First-principles data

the reaction O3* → O2* + O* on Rh(111) precovered with 1.9 acac per nm², 1.57 nm² cell, acac: acetylacetonate
functional: harmonic transition-state theory on optB88-vdW//rev-vdW-DF2
remark: the same calculation in rev-vdW-DF2 missed its lab check on clean surfaces' barriers; the layer rearranges into a higher form than its reference, and a lower one may exist; no saddle, as the path falls straight to the products; may be too fast, as any rise to the separated fragments isn't counted; a reactant or product has no intact minimum
base-10 logarithm of the per-site reverse rate constant in s⁻¹ at 300 °C and unit coverages: -7.1

alpha-quartz silicon(IV) oxide, point defect Si_i, charge +1, spin 1/2, about C1 symmetry, nucleus: O with 3 Si at 1.74 to 1.85 Å, 1.85 Å from the atom with the most spin
functional: DD-PBE0 on HSE06 geometries
remark: the state is in doubt
a_iso(¹⁷O): -36.2 MHz
b(¹⁷O) in A∥ = a + 2b: -4.68 MHz
¹⁷O quadrupole coupling constant: 5.93 MHz
N↑ − N↓ in the atom's Voronoi cell: 0.034 electrons

amorphous SiOCN with 11% H (modelled as Si40O40N18C10H14), one Xe atom, at one cell's bottleneck, in a ring of 9 Si, 2 C, 4 N and 3 O atoms, centred 1.67 Å from the nearest atom of the undisturbed glass, closest contact Xe to H 2.48 Å
functional: rev-vdW-DF2 on r²SCAN+rVV10 geometries
remark: not checked against measurements; the glass is a bond-switching model
permeation barrier (highest point on the lowest-barrier path through the glass, relative to the free gas): 2.64 eV
E_a for diffusion (highest transition state on the easiest route through the glass vs. the most stable site): 3.01 eV

the gas-phase reaction Ta(iPr)F4 → TaHF4 + propene
functional: PBE0-D3(BJ)
remark: not checked against measurements
heat of reaction at 298 K (ΔH, negative if exothermic): 137.0 kJ mol⁻¹
reaction entropy change at 298 K, 1 bar: 156 J/(mol K)

fluorinated α-Al2O3(0001), θ(F) = 10.2 nm⁻², reaction AlCl2* + F* + SiCl4(g) → AlCl3* + SiFCl3(g) at a top Al atom (originally bonded to 3 F and 3 O), 1.37 nm² cell of a rebuilt version of the surface
functional: HSE06-D3(BJ)//r²SCAN+rVV10
remark: not checked against measurements; a state may be metastable; the starting site has a lower form; the surface has many rebuilt forms, and lower ones may exist
reaction energy for uptake of the ligand: -0.01 eV

SiF3N(CH3)2 on Si-terminated Mo3Si(110)
functional: RPBE//rev-vdW-DF2
remark: the same calculation in rev-vdW-DF2 missed its lab check
surface binding energy of the adsorbate, E_b (negative if bound): 0.38 eV
formation energy, gas references CH4, NH3, SiH4, HF and H2: -1.27 eV

β-phase Si3N4(0001) covered by 6.0 OH and 6.0 NH per nm², reaction O-[C3H9Si]* + Ru(EtCp)2 → O-Ru(EtCp)* + [C3H9Si]EtCp (Ru(EtCp)2 = bis(ethylcyclopentadienyl)ruthenium) at a full inhibitor layer of (dimethylamino)trimethylsilane (bound by SiMe3(NMe2) + H* → SiC3H9* + C2H7N; 2.0 per nm²), A = 1.50 nm², P = 10 Pa
functional: transition-state theory on r²SCAN+rVV10
remark: not checked against measurements; from a constrained structure, not a true saddle; the final products' energy is unknown; the slab has a lower form; with estimated vibrations
log10(r_net / s⁻¹) per site at 150 °C, competing reactions neglected: -58.3
log10(r_net / s⁻¹) per site at 250 °C, competing reactions neglected: -47.4
log10(r_net / s⁻¹) per site at 350 °C, competing reactions neglected: -39.9

GeAsSe (space group Pnna), H on Se's site
functional: DD-RSH-CAM
nearest-neighbour distance d_NN of H (neighbour: Ge), charge +1: 1.53 Å
H off-site displacement, q = +1: 0.85 Å
nearest-neighbour distance d_NN of H (neighbour: Ge), charge 0: 1.61 Å
H off-site displacement, q = 0: 0.85 Å
nearest-neighbour distance d_NN of H (neighbour: Ge), charge -1: 1.55 Å
H off-site displacement, q = -1: 0.90 Å

product complex of the gas-phase silylation WH2Cp2 + SiH4 → WH2(SiH3)Cp + CpH, spin-zero state
functional: ωB97X-D3(BJ)
S − S(separated reactants) at 298 K and 1 bar: -146.6 J/(mol K)
C–Si bond length (additional bond between the reactants): 2.68 Å
Mayer bond order of the additional C–Si bond between the two reactants: 0.19
H–Si bond length (additional bond between the reactants): 2.10 Å
Mayer bond order of the additional H–Si bond between the two reactants: 0.16
net charge of the first reactant fragment from Hirshfeld population analysis: 0.13 e

hydroxylated (-111) face of monoclinic-phase HfO2 bearing 2.3 terminal and 2.3 bridging OH groups per square nanometer, Si atom (in C3H9Si; bonded to 3 C, and to O of the surface) of the adsorbed product of the step O-H* + SiMe3(NMe2) → O-SiMe3* + HNMe2, adsorbed at an areal density of 0.76/nm²
functional: r²SCAN ΔSCF on r²SCAN+rVV10 geometries
remark: not checked against measurements; the product may have lower forms
Si 2p3/2 core-level shift relative to Si bonded to N and 3 C in gas-phase SiMe3(NMe2): 0.10 eV
initial-state part of the Si 2p3/2 shift (relative to Si bonded to N and 3 C in gaseous SiMe3(NMe2)): 1.02 eV
final-state (screening) part of the Si 2p3/2 shift (relative to Si bonded to N and 3 C in gaseous SiMe3(NMe2)): -0.92 eV

reaction Ir(MeCp)(chd)(g) + 9/4 (CH3)3CNH2(g) → Ir(s) + 75/8 C2H4(g) + 9/4 HCN(g), chd: 1,3-cyclohexadiene
functional: ωB97M-V with measured sublimation enthalpies
remark: this method missed its lab check
reaction enthalpy at 298 K: 9.11 eV

C (space group Fd-3m), N on C's site next to interstitial H, charge 0, C3v symmetry, local vibrational mode: the highest of 2, mainly a stretch of C-H
functional: r²SCAN
harm. freq.: 3359 cm⁻¹
wavenumber ν̃ in the harmonic approximation for ²H on the defect's H site: 2450 cm⁻¹
ω_harm (one ¹²C → ¹³C, 1.04 Å from defect H): 3352 cm⁻¹